Computed values

Compound & Space group & Case & Method & Density of states within about 0.2 eV of the Fermi energy [states/eV per atom] \\
\hline
Mo$_3$TiC$_4$ & Cmmm & at the lattice parameters of Nb$_3$TiC$_4$ & PBEsol & 0.548 \\